Crystal	Symmetry	Case	Theory	Remark	Substitution energy [eV]
B2 RhIn	-	Cd(Rh), sublattice concentration 1/16	LDA	-	1.9
Rh2Pd	I4/mmm	Ru substituting for Rh, 1 in 18	r²SCAN	-	0.0
rhombohedral Ti3Al2	R-3m	Hf(Ti) (next to 7 Al and 7 Ti), sublattice concentration 1/21	r²SCAN+rVV10	doubtful: it includes the strain energy of another functional's geometry	0.3
tetragonal Zr4RhCo	I422	Sc(Zr), sublattice concentration 1/16	PBEsol	-	0.1